Calculated properties

Q: What does rev-vdW-DF2 give for an ordered monolayer of the phosphonic acid C12H24F3O3P (R-PO(OH)2 → RPO3H* + ½ H2, R = 12,12,12-trifluorododecyl) on clean Al(111) (4.15 × 10¹⁴ molecules/cm², 2 per cell) (remark: this kind of calculation missed its lab check; such changes were mostly too negative; a thicker slab binds a little more weakly)?
A: The work function change upon coating is -0.28 eV.

Task: estimate the BEEF-vdW on rev-vdW-DF2 geometries result for an ordered monolayer of C6H6O (R-OH → RO* + ½ H2, R = phenyl) on bare Ta(110) (3.72 molecules per nm², 2 per cell) (remark: this kind of calculation missed its lab check; such changes were mostly too negative; a ring has leant over, and binds through its carbons).
Answer: work function change upon coating -1.76 eV

Task: estimate the optB88-vdW on rev-vdW-DF2 geometries result for an ordered monolayer of the thiol C11H22S (R-SH → RS* + ½ H2, R = undec-10-enyl) on bare Rh(111) (4.6 molecules per nm², 2 per cell) (remark: this kind of calculation missed its lab check; such changes were mostly too negative; noisy by about 0.05 eV).
Answer: work function change upon coating -1.38 eV

Task: estimate the BEEF-vdW on rev-vdW-DF2 geometries result for an ordered monolayer of the phosphonic acid C6H6F9O3P (R-PO(OH)2 → RPO3H* + ½ H2, R = 1H,1H,2H,2H-perfluorohexyl) on unmodified RuAl (110) surface (2.28 × 10¹⁴ molecules/cm², 2 per cell) (remark: this kind of calculation missed its lab check; r2SCAN+rVV10's magnetism here may be an artefact; such changes were mostly too negative).
Answer: work function change upon coating -0.09 eV

Q: What does optB88-vdW on rev-vdW-DF2 geometries give for an ordered monolayer of the thiol C6H6S (R-SH → RS* + H*, R = phenyl, H* on a surface anion) on bare (001)-oriented monoclinic ZrO₂ surface (3.73 × 10¹⁴ molecules/cm², 1 per cell) (remark: this kind of calculation missed its lab check; such changes were mostly too negative; the surface may rebuild to a lower form)?
A: The ΔΦ (vacuum level shift, no band bending) is -1.06 eV.